First-principles data

PBE0-D3(BJ)/SMD//B3LYP-D4 gives acid hydrolysis of the Sn–O bond in the SnO2 cluster model Sn(OH)2F-OSn(OH)3 by aqueous H3O⁺ (with 3 extra water molecules treated explicitly, 1 mol L⁻¹ etchant, via hydrolysis) (remark: this method missed its lab check; the metal has fewer neighbors than in many solids, so may react far more easily than its film; the metal may hold too few waters; ωB97M-V's barriers on metals are below measured ones; forms with a further bridge, which can be much lower, were left out) an activation free energy at 25 °C (largest rise from the reactants or any earlier minimum) of 39.2 kJ mol⁻¹ and a common logarithm of the transition-state theory (TST) rate per bond per second in 1 molar etchant at 25 °C of 5.9.
DLPNO-CCSD(T)/CBS//B3LYP-D4 plus ωB97M-V/SMD solvation gives Si-Si bond cleavage in SiH2(SiH3)-SiH3 (a cluster model of silicon) by HF2⁻ in aqueous solution (1 M etchant, 3 more waters treated explicitly, associative channel) (remark: this method missed its lab check; rough, as its top isn't a saddle) an activation free energy at 25 °C (largest rise from the reactants or any earlier minimum) of 118.5 kJ mol⁻¹ and a common logarithm of the transition-state theory (TST) rate per bond per second in 1 molar etchant at 25 °C of -8.0.